DFT results

1. Si(100)-(2×1) surface made up of H–Si–Si–NH$_2$ dimers with all NH$_2$ groups on one side of the row, band of the symmetric N-H stretch of NH2 bonded to Si (2 modes per cell) at the reacting site before the step N-H* + Hf(NEtMe)4 → N-Hf(NEtMe)3* + HNEtMe, cell area 1.2 nm²: rev-vdW-DF2 average length of the stretching bonds 1.024 Å
2. (101) surface of α-cristobalite SiO$_2$ with 4.9 Q³ silanols/nm², band of the O-H stretch of weakly hydrogen-bonded OH bonded to Si (the lower in wavenumber of 2 such; 2 modes per cell) at the reacting site before the step O-H* + SiMe2(NMe2)2 → O-SiMe(NMe2)2* + CH4, cell area 1.6 nm²: PBEsol average length of the stretching bonds 0.985 Å
3. β-Si$_3$N$_4$(0001) with surface densities of 6.0 nm⁻² for NH$_2$ and 6.0 nm⁻² for NH, band of the antisymmetric Mo-Cl stretch of Cl bonded to Mo (one mode per cell) at the reacting site after the step N-MoCl4* + NH3 → N-MoCl3(NH2)* + HCl (earlier: MoCl5 binds at N-H and loses Cl as HCl; one surface proton had also moved), cell area 1.5 nm²: rev-vdW-DF2 (remark: the product may have lower forms) average length of the stretching bonds 2.378 Å
4. uncovered (0001) face of ruthenium, band of the antisymmetric N-H stretch of NH2 bonded to two Ru (one mode per cell) at the reacting site before the step NH2* → NH* + H* (earlier: NH2 is adsorbed alone), cell area 1.0 nm²: rev-vdW-DF2 average length of the stretching bonds 1.027 Å